First-principles data

## hydroxylated α-cristobalite SiO$_{2}$(101) surface with a single-silanol density of 4.9 OH/nm², etch step (*NH)2(*O)SiF + HF(g) + H2O(g) → (*NH)(*O)SiF2···*NH2 + H2O(g) (HF adding across the Si-N back bond, with H2O as the proton's relay; NH in place of two of the site's O neighbours), 1.63 nm² cell
transition-state theory on ωB97M-V//r2SCAN+rVV10 with a CCSD(T) cluster correction results
remark: r2SCAN+rVV10 missed its lab check on barriers
log10 k$_{ads}$→TS (s⁻¹) at 25 °C, adsorbed state as reactant: -4.9
log10 k$_{ads}$→TS (s⁻¹) at 250 °C, adsorbed state as reactant: 2.2
log10 k$_{ads}$→TS (s⁻¹) at 600 °C, adsorbed state as reactant: 5.9

## Si(100)-(2×1), with one H on each dimer atom, etch step (*Si)2(*SiH)Si(OH) + H2O(g) + H2O(g) → (*Si)2Si(OH)2 + *SiH2 + H2O(g) (H2O breaking the Si-Si dimer bond, with a second H2O as the proton's relay), 1.18 nm² cell
transition-state theory on ωB97M-V//r2SCAN+rVV10 with a CCSD(T) cluster correction results
remark: r2SCAN+rVV10 missed its lab check on barriers
log10 k$_{ads}$→TS (s⁻¹) at 25 °C, adsorbed state as reactant: -11.9
log10 k$_{ads}$→TS (s⁻¹) at 250 °C, adsorbed state as reactant: -2.0
log10 k$_{ads}$→TS (s⁻¹) at 600 °C, adsorbed state as reactant: 3.2

## bare silicon (001) wafer surface, 2×1 reconstructed, reaction GeH4(g) → GeH3* + H* (dissociative adsorption; GeH3 goes to the Ge atom and H to the Si atom) at neighbouring atoms of two dimers in one row (bare Si and bare Ge), 2.36 nm² cell
transition-state theory on HSE06-D3(BJ)//r2SCAN+rVV10 results
remark: r2SCAN+rVV10 missed its lab check on barriers; a state with two lone dangling bonds may have a lower, spin-polarized form
log10 k$_{ads}$→TS (k in s⁻¹) at 800 °C: 9.6
log10 k$_{ads}$→TS (k in s⁻¹) at 1000 °C: 10.1